First-principles data

The (110) surface of 3C-SiC (F-43m) (7.7 Å film, hydrogen-capped) was studied in PBEsol, where its E_vac − E_CBM equals 3.1 eV.
The (110) facet of B1 RbBr (14.9 Å film) was studied in PBE0@PBE, where its E_vac − E_CBM equals 1.1 eV.